Simulation summary

When MgSn$_{3}$O$_{4}$ (space group Amm2, #38) is calculated with PBE, the hole mass (harmonic mean over directions) is 0.877 m_e.